First-principles data

- Mo/o-Hf₀.₅Zr₀.₅O₂/Mo stack in short circuit ((001)-oriented Pca2_1 film, (110)-oriented metal), 8 cation planes thick, ordered alloy, bcc Mo strained to fit the film, abrupt single-domain model, polarization counted from cubic fluorite, with 1 O removed for each outermost cation at its top interface, at the bottom electrode: TASK on r2SCAN+rVV10 geometries (remark: the same calculation in r2SCAN+rVV10 missed its lab check; includes any change in the interface's bonding) change in electron Schottky barrier height on polarization reversal (P away from minus toward the electrode) -0.13 eV
- W/o-Hf₀.₅Zr₀.₅O₂/W stack in short circuit ((001)-oriented Pca2_1 film, (110)-oriented metal), 8 cation planes thick, ordered alloy, bcc W strained to fit the film, abrupt single-domain model, polarization counted from cubic fluorite, with 1/6 O added for each outermost cation at its top interface, at the top electrode: LDA on r2SCAN+rVV10 geometries (remark: the same calculation in r2SCAN+rVV10 missed its lab check; includes any change in the interface's bonding) change in electron Schottky barrier height on polarization reversal (P away from minus toward the electrode) -0.24 eV
- a shorted capacitor of polar (Pca21) Hf0.5Zr0.5O2 (111) between Ru(0001) electrodes, 6 cation planes thick, ordered alloy, hcp Ru strained to fit the film, abrupt single-domain model, polarization counted from cubic fluorite, with 1/4 O added for each outermost cation at its top interface, at the top electrode: PBEsol on r2SCAN+rVV10 geometries (remark: the same calculation in r2SCAN+rVV10 missed its lab check; includes any change in the interface's bonding) change in electron Schottky barrier height on polarization reversal (P away from minus toward the electrode) -0.06 eV
- a shorted capacitor of wurtzite AlN (0001) between Al(110) electrodes, 8 cation planes thick, fcc Al strained to fit the film, abrupt single-domain model: TASK on r2SCAN+rVV10 geometries (remark: the same calculation in r2SCAN+rVV10 missed its lab check; includes any change in the interface's bonding) change in electron Schottky barrier height on polarization reversal (P away from minus toward the electrode) -0.10 eV
- a shorted capacitor of tetragonal (P4mm) BaTiO3 (001) between Pt(001) electrodes, 21 cation planes thick, ending in BaO, fcc Pt strained to fit the film, abrupt single-domain model: RPBE on r2SCAN+rVV10 geometries (remark: the same calculation in r2SCAN+rVV10 missed its lab check; includes any change in the interface's bonding) change in electron Schottky barrier height on polarization reversal (P away from minus toward the electrode) -0.40 eV
- (0001)-oriented wurtzite Zn₀.₆₇Mg₀.₃₃O between short-circuited niobium-terminated NbN(111) electrodes, 8-cation-layer film, minority cations ordered in zigzag chains, rocksalt NbN electrodes strained to the film lattice, monodomain: PBEsol on r2SCAN+rVV10 geometries (remark: the same calculation in r2SCAN+rVV10 missed its lab check; an interface reacted; carriers spilled into the film in r2SCAN+rVV10, so barriers and fields reflect a pinned band edge, not the interface; includes any change in the interface's bonding) change in electron Schottky barrier height on polarization reversal (P away from minus toward the electrode) 0.65 eV
- shorted MFM capacitor with a Pca21 ZrO₂(001) ferroelectric layer and LaNiO₃(001) electrodes (LaO termination), 8 cation planes thick, cubic perovskite LaNiO3 strained to fit the film, abrupt single-domain model, polarization counted from cubic fluorite: PBEsol on r2SCAN+rVV10 geometries (remark: the same calculation in r2SCAN+rVV10 missed its lab check; the electrode is strained by up to 5.7%; an electrode reconstructed; includes any change in the interface's bonding) change in electron Schottky barrier height on polarization reversal (P away from minus toward the electrode) 0.28 eV
- (0001)-oriented wurtzite Al₀.₆₇Sc₀.₃₃N between shorted (111)-oriented platinum electrodes, 8 cation planes thick, ordered alloy with zigzag chains of the rarer cation, fcc Pt strained to fit the film, abrupt single-domain model, with 1/3 N removed and 1/3 O added for each outermost cation at its top interface, at the top electrode: TASK on r2SCAN+rVV10 geometries (remark: the same calculation in r2SCAN+rVV10 missed its lab check; includes any change in the interface's bonding) change in electron Schottky barrier height on polarization reversal (P away from minus toward the electrode) 0.61 eV
- tetragonal PbTiO₃(001) thin film (space group P4mm) with platinum (001) top and bottom electrodes shorted together, film: 17 cation layers, termination: PbO, biaxial strain: -2%, electrodes: Pt (fcc) strained to the film, model: abrupt single-domain: LDA on r2SCAN+rVV10 geometries (remark: the same calculation in r2SCAN+rVV10 missed its lab check; includes any change in the interface's bonding) change in electron Schottky barrier height on polarization reversal (P away from minus toward the electrode) 0.62 eV
- P4mm BaTiO₃(001) slab between two RuO₂-terminated SrRuO₃(001) electrodes held at the same potential, 17 cation layers, BaO-terminated, -1% biaxial strain, cubic perovskite SrRuO₃ strained to match the film, abrupt interfaces, single domain: r2SCAN+rVV10 (remark: this method missed its lab check; sensitive to spin; a band edge is near the Fermi level in r2SCAN+rVV10, so carriers may spill into the film; includes any change in the interface's bonding) change in electron Schottky barrier height on polarization reversal (P away from minus toward the electrode) 0.99 eV, thick-film-scaled change in the interfacial barrier E_C − E_F on ferroelectric switching (P away from minus toward the electrode) 1.47 eV, effective screening length λ 0.165 angstrom
- a shorted capacitor of wurtzite GaN (0001) between Au(111) electrodes, 8 cation planes thick, fcc Au strained to fit the film, abrupt single-domain model: LDA on r2SCAN+rVV10 geometries (remark: the same calculation in r2SCAN+rVV10 missed its lab check; includes any change in the interface's bonding) change in electron Schottky barrier height on polarization reversal (P away from minus toward the electrode) 0.73 eV
- wurtzite-type AlN(0001) layer contacted on both sides by grounded RuAl(110) electrodes, 8 cation layers thick, CsCl-type RuAl strained to match the film, abrupt interfaces, single domain: TASK on r2SCAN+rVV10 geometries (remark: the same calculation in r2SCAN+rVV10 missed its lab check; the electrode is strained by up to 6.2%; an electrode reconstructed; includes any change in the interface's bonding) change in electron Schottky barrier height on polarization reversal (P away from minus toward the electrode) -0.41 eV
- (0001)-oriented wurtzite AlN between short-circuited hafnium-terminated HfN(111) electrodes, 8 cation monolayers, single-domain state, abrupt contacts to rs-HfN strained onto the film: r2SCAN+rVV10 (remark: this method missed its lab check; includes any change in the interface's bonding) change in electron Schottky barrier height on polarization reversal (P away from minus toward the electrode) -1.64 eV, thick-film-scaled change in the interfacial barrier E_C − E_F on ferroelectric switching (P away from minus toward the electrode) -1.55 eV, effective screening length λ -0.051 angstrom
- wurtzite-phase GaN (0001) layer between two grounded Zr-terminated ZrB₂ (0001) contacts, 8 cation layers thick, AlB₂-type ZrB₂ strained to match the film, abrupt interfaces, single domain: LDA on r2SCAN+rVV10 geometries (remark: the same calculation in r2SCAN+rVV10 missed its lab check; carriers spilled into the film in r2SCAN+rVV10, so barriers and fields reflect a pinned band edge, not the interface; includes any change in the interface's bonding) change in electron Schottky barrier height on polarization reversal (P away from minus toward the electrode) -1.39 eV
- (0001)-oriented wurtzite Al₀.₆₇Sc₀.₃₃N between short-circuited iridium-terminated IrAl(001) electrodes, IrAl of CsCl structure type constrained to the film's in-plane cell, ordered alloy 8 cationic layers thick with minority cations along zigzag chains, one domain, sharp interfaces: RPBE on r2SCAN+rVV10 geometries (remark: the same calculation in r2SCAN+rVV10 missed its lab check; the electrode is strained by up to 5.7%; includes any change in the interface's bonding) change in electron Schottky barrier height on polarization reversal (P away from minus toward the electrode) 0.41 eV
- (0001)-oriented wurtzite AlN between shorted (111)-oriented platinum electrodes, t_FE = 6 cation layers, Pt (FCC) strained to match the FE, single domain, abrupt metal/FE interfaces: RPBE on r2SCAN+rVV10 geometries (remark: the same calculation in r2SCAN+rVV10 missed its lab check; the film is so thin that its interfaces distort its middle; an electrode reconstructed; includes any change in the interface's bonding) change in electron Schottky barrier height on polarization reversal (P away from minus toward the electrode) -0.01 eV
- a shorted capacitor of tetragonal (P4mm) PbTiO3 (001) between Cr(001) electrodes, 17 cation planes thick, ending in TiO2, bcc Cr strained to fit the film, abrupt single-domain model: r2SCAN+rVV10 (remark: this method missed its lab check; carriers spilled into the film in r2SCAN+rVV10, so barriers and fields reflect a pinned band edge, not the interface; includes any change in the interface's bonding) change in electron Schottky barrier height on polarization reversal (P away from minus toward the electrode) 0.55 eV, thick-film-scaled change in the interfacial barrier E_C − E_F on ferroelectric switching (P away from minus toward the electrode) 0.63 eV, effective screening length λ 0.030 angstrom
- shorted capacitor of wurtzite Al0.67Sc0.33N (0001) on Pt(111) and under Al(111), 8 cation planes thick, ordered alloy with zigzag chains of the rarer cation, fcc Pt and fcc Al strained to fit the film, abrupt single-domain model, at the top electrode: TASK on r2SCAN+rVV10 geometries (remark: the same calculation in r2SCAN+rVV10 missed its lab check; an electrode reconstructed; includes any change in the interface's bonding) change in electron Schottky barrier height on polarization reversal (P away from minus toward the electrode) -0.01 eV
- (0001)-oriented wurtzite Al₀.₆₇Sc₀.₃₃N between short-circuited titanium-terminated TiN(111) electrodes, 8 cation planes thick, ordered alloy with zigzag chains of the rarer cation, rock-salt TiN strained to fit the film, abrupt single-domain model, with 1 N added for each outermost cation at its top interface, at the top electrode: r2SCAN+rVV10 (remark: this method missed its lab check; the electrode is strained by up to 5.6%; an electrode reconstructed; includes any change in the interface's bonding) change in electron Schottky barrier height on polarization reversal (P away from minus toward the electrode) 0.04 eV, thick-film-scaled change in the interfacial barrier E_C − E_F on ferroelectric switching (P away from minus toward the electrode) 0.04 eV, effective screening length λ 0.002 angstrom
- a shorted capacitor of polar (Pca21) HfO2 (001) between N-ended VN(111) electrodes, 8 cation planes thick, rock-salt VN strained to fit the film, abrupt single-domain model, polarization counted from cubic fluorite: RPBE on r2SCAN+rVV10 geometries (remark: the same calculation in r2SCAN+rVV10 missed its lab check; an electrode reconstructed; includes any change in the interface's bonding) change in electron Schottky barrier height on polarization reversal (P away from minus toward the electrode) -1.47 eV
- (0001)-oriented wurtzite GaN between short-circuited nitrogen-terminated HfN(111) electrodes, 8 cation monolayers, single-domain state, abrupt contacts to rs-HfN strained onto the film: PBEsol with a finer k-mesh on r2SCAN+rVV10 geometries (remark: the same calculation in r2SCAN+rVV10 missed its lab check; an electrode reconstructed; sensitive to the k-mesh; a band edge is near the Fermi level in r2SCAN+rVV10, so carriers may spill into the film; includes any change in the interface's bonding) change in electron Schottky barrier height on polarization reversal (P away from minus toward the electrode) -0.41 eV
- a shorted capacitor of polar (Pca21) Hf0.5Zr0.5O2 (001) between Si-ended CoSi2(001) electrodes, 16 cation planes thick, ordered alloy, fluorite-type CoSi2 strained to fit the film, abrupt single-domain model, polarization counted from cubic fluorite: PBEsol on r2SCAN+rVV10 geometries (remark: the same calculation in r2SCAN+rVV10 missed its lab check; the electrode is strained by up to 5.1%; includes any change in the interface's bonding) change in electron Schottky barrier height on polarization reversal (P away from minus toward the electrode) 0.01 eV
- a shorted capacitor of tetragonal (P4mm) KNbO3 (001) between SrO-ended SrNbO3(001) electrodes, 17 cation planes thick, ending in NbO2, cubic perovskite SrNbO3 strained to fit the film, abrupt single-domain model: PBEsol on r2SCAN+rVV10 geometries (remark: the same calculation in r2SCAN+rVV10 missed its lab check; sensitive to the k-mesh; carriers spilled into the film in r2SCAN+rVV10, so barriers and fields reflect a pinned band edge, not the interface; rough, as the potential in the film isn't linear; includes any change in the interface's bonding) change in electron Schottky barrier height on polarization reversal (P away from minus toward the electrode) -0.10 eV
- (0001)-oriented wurtzite Al₀.₆₇Sc₀.₃₃N between shorted (111)-oriented aluminum electrodes, 8 cation planes thick, ordered alloy with zigzag chains of the rarer cation, fcc Al strained to fit the film, abrupt single-domain model, with 1 N removed and 1 O added for each outermost cation at its top interface, at the top electrode: RPBE on r2SCAN+rVV10 geometries (remark: the same calculation in r2SCAN+rVV10 missed its lab check; an electrode reconstructed; carriers spilled into the film in r2SCAN+rVV10, so barriers and fields reflect a pinned band edge, not the interface; includes any change in the interface's bonding) change in electron Schottky barrier height on polarization reversal (P away from minus toward the electrode) 0.98 eV